Computed values

According to r²SCAN+rVV10, monoclinic LiAm2Br6 in C2/m, no. 12 has a Fermi-level DOS including spin-orbit effects of 0.85 per eV per atom. According to DFT (r2SCAN), orthorhombic Sc6Pt5 in Immm, no. 71 has a Fermi-level DOS including spin-orbit effects of 0.57 per eV per atom and a cohesive energy per atom with spin-orbit coupling (SOC) of 5.73 eV/atom. At the DFT (r2SCAN) level, tetragonal SrMgPt2Sn in I-4m2, no. 119 shows a Fermi-level DOS including spin-orbit effects of 0.43 per eV per atom. At the DFT (r2SCAN) level, monoclinic La3Au8Ga3 in C2/m, no. 12 shows a Fermi-level DOS including spin-orbit effects of 0.45 per eV per atom. According to DFT (r2SCAN), monoclinic Ba7PtAg4 in Cm, no. 8 has a Fermi-level DOS including spin-orbit effects of 0.68 per eV per atom. At the DFT (r2SCAN) level, tetragonal Nb2AuAl in I4/mmm, no. 139 shows a Fermi-level DOS including spin-orbit effects of 0.66 per eV per atom. According to DFT (r2SCAN), cubic YNi2Sn in Fm-3m, no. 225 has a Fermi-level DOS including spin-orbit effects of 0.71 per eV per atom. According to r²SCAN+rVV10, orthorhombic BaNiSb2 in Cmcm, no. 63 has a Fermi-level DOS including spin-orbit effects of 0.35 per eV per atom.